At the r2SCAN+rVV10 level, a Sb atom (in C5H14OSbSeSi; bonded to O and Se, and to O of the surface) of the adsorbed product of the step O-Sb(OEt)2* + Se(SiMe3)2 → O-Sb(OEt)(Se(SiMe3))* + SiMe3(OEt) (earlier: Sb(OEt)3 binds at O-H and loses OEt as EtOH) on α-cristobalite SiO2(101) with 4.9 Q³ silanols/nm² (adsorption density 0.61 nm⁻²) (remark: the product may have lower forms) shows a bond length Sb-O of 1.98 Å, a bond length Sb-Se of 2.54 Å, a bond length Sb-O (to the surface) of 1.95 Å and a height above the adsorbate-free surface's top heavy atom of 1.4 Å.